{"compound": "pair of neutral I and Pt atoms in vacuum", "system": "state: lowest found, energy reference: free atoms", "method": "scalar-relativistic CCSD(T)", "remark": "not checked against measurements", "energy relative to the separated atoms at R = 1.1 Å [eV]": 216.8}
{"compound": "aqueous cleavage of the Si-O bond of Si(OH)3-OSiH3 (a cluster model of SiO2) by water (helped by NH4⁺)", "system": "plus 3 explicit H2O, etchant conc. 1 M, proceeding associatively", "method": "ωB97M-V/SMD//B3LYP-D4", "remark": "this method missed its lab check", "electronic complexation energy (reactant complex minus separated reactants) [kJ mol⁻¹]": -50.5, "ΔE_elec of TS1 (Si–O formation, H transfer) vs. separated reactants [kJ mol⁻¹]": 6.3, "electronic energy of the first intermediate (adduct) relative to the separated reactants [kJ mol⁻¹]": 6.2, "ΔE_elec of the H-transfer transition state TS2 vs. separated reactants [kJ mol⁻¹]": 15.2, "E_elec rel. to isolated reactants (2nd intermediate, adduct) [kJ mol⁻¹]": 2.2, "electronic energy change from the separated reactants to transition state 3 (Si-O bond dissociation) [kJ mol⁻¹]": 3.3}
{"compound": "bare monoclinic WO3(001)", "system": "reaction SiMe3(NMe2) → SiMe3* + NMe2* (dissociative adsorption), 1.08 nm² cell", "method": "r2SCAN+rVV10", "remark": "not checked against measurements; a structure isn't fully relaxed", "overall reaction energy, from the separated reactants to the product [eV]": -1.00}
{"compound": "HfZrO4", "space_group": "Pc", "system": "C on O's site next to interstitial H, polar orthorhombic phase, Hf and Zr in alternate (001) planes, charge +3, at a 3-fold site of O, C1 symmetry, local vibrational mode: the highest of 5, mainly a stretch of C-H", "method": "PBEsol at r2SCAN's lattice", "remark": "the structure may be metastable in r2SCAN", "vibrational frequency in the harmonic approximation [1/cm]": 2870}